Q: What does RPBE give for ScZr4N5 (I4/m)?
A: The ΔE_N (RPBE) is 0.89 eV.

Task: estimate the DFT (r2SCAN) result for HfIr2Pt4Ti (I4/mmm).
Answer: B_0 275 GPa

Task: estimate the hybrid DFT (HSE06) result for F6Li3Tl (P2_1/c).
Answer: theoretical minimum vertical gap between the valence and conduction bands 5.44 eV

Task: estimate the r2SCAN, against HSE06's band edges result for interstitial H in BeAl2O4 (Pnma).
Answer: donor depth below E_c 2.79 eV, acceptor ionization energy 5.53 eV, trap depth of the deepest defect level, relative to the nearest band edge 2.79 eV and H⁺ interstitial formation energy at the top of the valence band (chemical potential from H2 gas) -1.66 eV

Task: estimate the DFT (r2SCAN) result for Cu2OCl2 (Fddd).
Answer: shear modulus of elasticity 13 GPa and Young's modulus 36 GPa

Q: What does hybrid DFT (HSE06) give for O6Ra4Ti (Cmcm)?
A: The theoretical minimum vertical gap between the valence and conduction bands is 3.84 eV.

Task: estimate the DFT (r2SCAN) result for a GaOTi2(21-30) slab (P6_3/mmc).
Answer: surface energy per unit area 1.63 J/m2

Q: What does HSEsol give for Hf2N2Te (Immm)?
A: The cell volume per atom is 18.7 A^3/atom.